First-principles data

Formula  System  Method  Length of the Fe–O(H) bond [angstrom]  Shortest bond distance between iron and an aqua ligand [angstrom]  d_max(Fe–OH2) [angstrom]
Fe(OH)(H2O)5²⁺ (aq)  octahedral, sextet  B3LYP-D4/C-PCM with no outer waters  1.824  2.088  2.149